Calculated properties

Q: What does TASK give for a Si-site vacancy with 3 H atoms added, near the interface of SiO2 on (001) Si (model 2) (distance from interface 1 into the Si: 2.7 Å) (remark: one site in one model; includes a wider rearrangement of the stack; the same calculation in HSE06 missed its lab check)?
A: The transition level above valence band of Si (+1/0) is 0.04 eV.

Task: estimate the TASK result for a threefold-coordinated Si defect (bonded to three Si) to which S is added, near the interface of HfO2 on (001)-oriented Si (0.6 Å into the silicon from its upper (001) interface with HfO2 (interface 1)) (remark: one site in one model; one charge is only metastable; a lower structure may be missing; the passivant also bonds to other atoms; the defect moves or rebonds away from this site; a nearby site is lower; a lower state of another sort isn't counted; its depth differs with its charge; the same calculation in HSE06 missed its lab check).
Answer: transition level above valence band of Si (0/-1) 1.04 eV

Task: estimate the HISS result for V_Si near the interface of Hf0.5Zr0.5O2-capped SiO2 on Si(001) (SiO2/Si(001) interface 1 at the upper face of the Si, 7.2 Å deep in Si, site with Si coordination number 4) (remark: one site in one model; one charge is only metastable; a nearby site is lower; a lower state of another sort isn't counted; the same calculation in HSE06 missed its lab check).
Answer: transition level above valence band of Si (+2/+1) -0.02 eV

Q: What does r2SCAN meta-GGA give for the N_2O≡Si• dangling bond with added S, near the Si4O5N2/Si(001) interface (4.1 Å into the a-Si4O5N2 from interface 1) (remark: one site in one model; one charge is only metastable; a lower structure may be missing; the passivant also bonds to other atoms; its rebonding leaves an atom further out short of a bond; the same calculation in HSE06 missed its lab check)?
A: The transition level above valence band of Si (+1/-1) is -0.01 eV.

Task: estimate the HISS result for interstitial Si near the interface of HfO2/SiO2 on Si(001) (2.2 Å into the amorphous SiO2 from interface 2, the first interface of SiO2 with HfO2, bonded to 4 O at charge +2, bonded to 2 O at charge 0) (remark: one site in one model; a metastable level in HSE06; includes a wider rearrangement of the stack; the defect moves or rebonds away from this site; its depth differs with its charge; the same calculation in HSE06 missed its lab check).
Answer: transition level above valence band of Si (+1/0) 0.68 eV

Q: What does HSE06 hybrid DFT give for a Si vacancy near the interface of Si3N4 on Si(001) (1.2 Å into the Si from interface 1, at a site bonded to 2 N + 2 Si) (remark: one site in one model; the defect moves or rebonds away from this site; includes a wider rearrangement of the stack; its rebonding leaves an atom further out short of a bond; this method missed its lab check)?
A: The transition level above valence band of Si (0/-1) is 1.00 eV, the transition level below conduction band of Si (0/-1) is 0.13 eV, the transition level above valence band of amorphous Si3N4 (0/-1) is 2.51 eV and the transition level below conduction band of amorphous Si3N4 (0/-1) is 1.93 eV.